First-principles data

A Ga atom (bonded to 4 O at 1.81 to 1.85 Å) in amorphous Ga-Zn-O with Ga:Zn = 5:1 (pristine structure from quench run 5) was studied in HSE06 on r²SCAN geometries (remark: such values missed their lab check; a learned potential made the glass), where its ⁷¹Ga quadrupole coupling C_Q (eQV_zz/h) equals 13.8 MHz.